DFT results

r2SCAN meta-GGA run on BaGaSbO₅ in C2/c finished: nearest neighbours (Ga–O) = 1.85 Å, nearest neighbours (Sb–O) = 1.95 Å, nearest neighbours (Ba–O) = 2.61 Å
r2SCAN+U run on CaCeInCl₆ in P3̄1c finished: nearest neighbours (Ca–Cl) = 2.74 Å, nearest neighbours (Ce–Cl) = 2.78 Å, nearest neighbours (In–Cl) = 3.21 Å
r2SCAN+rVV10 run on MgAsS₃ in C2/m finished: nearest neighbours (As–S) = 2.16 Å, nearest neighbours (Mg–S) = 2.63 Å
r2SCAN+rVV10 run on Tl₃CeY₃Se₈ in R3̄m finished: nearest neighbours (Ce–Se) = 2.86 Å, nearest neighbours (Y–Se) = 2.87 Å, nearest neighbours (Tl–Se) = 3.29 Å
r2SCAN meta-GGA run on RbPm₂F₇ in Cmmm finished: nearest neighbours (Pm–F) = 2.26 Å, nearest neighbours (Rb–F) = 3.12 Å
r2SCAN meta-GGA run on Y2CuZn in P4/mmm finished: nearest neighbours (Y–Cu) = 3.04 Å, nearest neighbours (Y–Zn) = 3.04 Å
r2SCAN+rVV10 run on La3AuN in Ima2 finished: nearest neighbours (La–N) = 2.56 Å, nearest neighbours (La–Au) = 2.97 Å
r2SCAN+rVV10 run on Sn3Te4 in C2/m finished: nearest neighbours (Sn–Te) = 2.96 Å
r2SCAN meta-GGA run on VCoIrZn in F-43m finished: nearest neighbours (Co–Zn) = 2.55 Å, nearest neighbours (V–Co) = 2.55 Å, nearest neighbours (V–Ir) = 2.55 Å
r2SCAN meta-GGA run on KOCN (potassium cyanate) in R3m finished: nearest neighbours (C–N) = 1.19 Å, nearest neighbours (C–O) = 1.22 Å, nearest neighbours (K–N) = 2.79 Å
r2SCAN meta-GGA run on YTiP2 in R-3m finished: nearest neighbours (Ti–P) = 2.55 Å, nearest neighbours (Y–P) = 2.77 Å
r2SCAN meta-GGA run on AgCu₃S₃ in R3̄ finished: nearest neighbours (Cu–S) = 2.29 Å, nearest neighbours (Ag–S) = 2.75 Å
r2SCAN meta-GGA run on La₂H₂TeSe in P3̄m1 finished: nearest neighbours (La–H) = 2.42 Å, nearest neighbours (La–Se) = 3.13 Å, nearest neighbours (H–Te) = 3.27 Å
r2SCAN meta-GGA run on La₅Ni₂Pd₅ in C2/m finished: nearest neighbours (Ni–Pd) = 2.55 Å, nearest neighbours (Pd–Pd) = 2.85 Å, nearest neighbours (La–Pd) = 2.95 Å, nearest neighbours (La–Ni) = 2.98 Å
r2SCAN meta-GGA run on Pd6AlSn in P4/mmm finished: nearest neighbours (Pd–Al) = 2.73 Å, nearest neighbours (Pd–Pd) = 2.73 Å, nearest neighbours (Pd–Sn) = 2.79 Å
r2SCAN meta-GGA run on ZnCrSnS4 in Imma finished: nearest neighbours (Zn–S) = 2.36 Å, nearest neighbours (Cr–S) = 2.41 Å, nearest neighbours (Sn–S) = 2.62 Å